First-principles data

1. tetragonal Fe₅Pt₄Ni in P4/mmm, #123: r²SCAN bulk modulus 215 GPa
2. rhombohedral In₃Al₄AsBi₆ in R3m, #160: GGA-PBEsol energy of formation 0.07 eV/atom
3. tetragonal CaIn₂S₄ in I422, #97: GW (G0W0 from HSE06) computed band gap 3.62 eV; vs expt.: CaIn2S4 (Fd-3m): band gap 1.98 eV
4. monoclinic Ca₂Fe₂Pb₂C in C2/m, #12: r²SCAN shortest distance from C to its first shell of neighbours 1.743 Å, longest distance from C to its first shell of neighbours 1.743 Å
5. trigonal ScGaWO₆ in P3̄1c, #163: DD-RSH-CAM computed smallest direct gap 5.020 eV
6. Sc4CoCu3 in P4/mmm: AM05 net moment 0.02 μB/atom
7. hexagonal Ni₂Te in P6₃/mmc, #194: r²SCAN density 8.740 g/cm³, mean distance to the nearest neighbour 2.498 Å, lattice constant a 3.762 Å, lattice constant c 7.595 Å, mean distance from the Ni site to its 7 nearest neighbours 2.519 Å
8. tetragonal ordered CdSe₀.₈Te₀.₂ in I4/mmm, #139: TASK density of states within about 0.2 eV of the Fermi level 0.058 states/eV per atom